Computed values

Br$_4$SnSr (P4/nmm, No. 129), at 2 GPa; r2SCAN+rVV10; direction-averaged hole mass m$_h$ (harmonic mean): 0.889 m_e
Al2O3 (Pbcn); PBEsol; direction-averaged hole mass m$_h$ (harmonic mean): 1.008 m_e
BiO$_6$Pb$_2$Ta (Pmm2, No. 25); LDA (remark: doubtful); direction-averaged hole mass m$_h$ (harmonic mean): 1.379 m_e
InBAsSb (R3m); LAK (remark: doubtful: the gap is so narrow that the bands may be inverted); direction-averaged hole mass m$_h$ (harmonic mean): 0.080 m_e
Mg3Zn4S2Se5 (R3m), +3.38% shear strain between [1-100] and [0001]; PBE; direction-averaged hole mass m$_h$ (harmonic mean): 0.396 m_e; strain energy: 1.613 meV per atom; σ$_{shear}$: 0.643 GPa
O$_6$Pb$_2$TiZr (P4mm, No. 99), -3% biaxial strain in the (100) plane; rev-vdW-DF2; direction-averaged hole mass m$_h$ (harmonic mean): 0.510 m_e; strain energy: 17.75 meV per atom; avg. in-plane stress (+ = tension): -7.271 GPa
ordered In$_{0.5}$Sc$_{0.5}$N (P3m1, No. 156); MS2; direction-averaged hole mass m$_h$ (harmonic mean): 0.629 m_e
SrCaZrTiO6 (P-42c), +2% uniaxial strain along [001]; LDA; direction-averaged hole mass m$_h$ (harmonic mean): 1.017 m_e; strain energy: 4.715 meV per atom; applied uniaxial stress (σ > 0 for tension): 6.070 GPa